The (100) face of Cu2 Zn1 (space group #12) (15.7-Å-thick slab) was studied in PBE, where its electronic density of states near the Fermi level (within about 0.2 eV) equals 0.319 states/eV per atom.
A neutral vacancy on the indium sublattice in Al2 Ga1 In1 O6 (space group #146) (pure-element reservoirs, 40-atom supercell) was studied in r2SCAN (remark: doubtful: it includes the strain energy of another functional's geometry), where its E<sub>f</sub> equals 8.51 eV.